| crystal | space group | system | functional | result |
|---|---|---|---|---|
| A15 niobium-tin | - | +2.4% uniaxial strain along [001] | MS-PBEl | mean density of states in a window of roughly ±0.2 eV centred on E_F 1.182 states/eV per atom |
| TiMoSe4 | P2/m | - | r2SCAN+rVV10 | ΔE_f -0.9 eV per atom |
| Ni3Pt4Cu | P4/mmm | +1% uniaxial strain along [001] | EAM (force field) | mean atomic volume 13 Å^3/atom |
| SiC2N4 | Pn-3m | +1.2% biaxial strain in the (111) plane | DFT-HSE06 | theoretical bandgap energy 5.6 eV |
| YLu2Hg3 | P4/mmm | - | SevenNet-l3i5 (machine-learned potential) | lowest q = 0 optical phonon frequency ν_opt (minus sign if imaginary) 30.88 1/cm |
| Ir7Al3 | C2/m | +1% biaxial strain in the (010) plane | DFT-r2SCAN | maximum distance from Ir to its first-shell neighbors 3.028 Å; strain along the (010) plane normal -0.959 % |
| NbIrCuAl5 | P3m1 | - | MS2 | mean density of states in a window of roughly ±0.2 eV centred on E_F 0.460 states/eV per atom |
| In4BNP4 | R3m | -3.6% uniaxial strain along [0001], other dimensions held | N12 | ΔE vs. the undeformed cell 16.92 meV per atom; σ (uniaxial, tension positive) -7.430 GPa |